Simulation summary

When Se on O's site in monoclinic ZrO2 (P21/c) (charge -1, spin 1/2, on the O site with 3 Zr at a mean 2.09 Å, about C1 symmetry, nucleus: Zr with 7 O at 2.04 to 2.34 Å and 1 Se at 3.42 Å, 4.03 Å from the atom with the most spin) is calculated with HSE (remark: hardly checked against measurements for such a metal; much of the isotropic part may be the PAW potential's error; the isotropic part is numerically unsure by about 3 MHz; the orbital term is left out, and may be large; the isotropic part lacks core polarization), the principal ⁹¹Zr hyperfine value (smallest in size) is 1.74 MHz, the principal ⁹¹Zr hyperfine value (middle in size) is 2.98 MHz and the principal ⁹¹Zr hyperfine value (largest in size) is 4.92 MHz.